Calculated properties

Within r²SCAN+rVV10, acetic acid adsorbed on β-Si3N4(0001) with 6.0 Si-H and 6.0 NH per nm² (coverage 0.67 per nm², intact) is found to have a smallest H-acceptor separation among surface-donated N-H···O hydrogen bonds of 2.20 angstrom, a maximum adsorption-induced C–O bond length change of -0.016 angstrom, a maximum adsorption-induced O–H bond length change of 0.012 angstrom and a largest C-C bond length change upon adsorption of -0.003 angstrom.

Within r²SCAN+rVV10, acetic acid adsorbed on Si(111), with one OH on each top Si atom (coverage 0.87 × 10¹⁴ cm⁻², molecular state) (remark: an idealized termination) is found to have a d_min(H···O) for O-H···O hydrogen bonds donated by the surface of 1.77 angstrom, a maximum adsorption-induced C–O bond length change of -0.031 angstrom, a maximum adsorption-induced O–H bond length change of 0.024 angstrom and a largest C-C bond length change upon adsorption of -0.007 angstrom.